Simulation summary

formula & case & functional & remark & result \\
\hline
Ga dangling bond (backed by three N) with added O near the interface of SiO2 on the polar faces of GaN & 0.6 Å into the GaN from interface 1, the Ga face, (0001), of GaN against SiO2 & HSE06 & one site in one model; a lower structure may be missing; the passivant also bonds to other atoms; a nearby site is lower; a lower state of another sort isn't counted; this method missed its lab check & +1/-1 trap level above the GaN valence band edge 0.97 eV \\
near-interfacial nitrogen vacancy in the Al2O3/GaN(0001) system & 1.5 Å into the GaN from interface 1, the Ga face, (0001), of GaN against Al2O3, at a site bonded to 4 Ga & HSE06 & one site in one model; the defect moves or rebonds away from this site; includes a wider rearrangement of the stack; not converged with the cell's size; this method missed its lab check & +3/+1 trap level above the GaN valence band edge 1.49 eV; conduction band minimum of GaN minus the (+3/+1) charge transition level 1.72 eV; thermodynamic charge-state transition energy (+3/+1) measured from the valence band top of amorphous Al2O3 1.90 eV; CTL (+3/+1) depth below the a-Al2O3 CBM 3.54 eV \\
N-Si2Ga dangling bond near the polar GaN/Si3N4 interfaces & 1.4 Å into the amorphous Si3N4 from interface 1, the Ga face, (0001), of GaN against Si3N4 & HSE06 & one site in one model; the glass itself may hold the carrier; this method missed its lab check & 0/-1 trap level above the GaN valence band edge 0.60 eV \\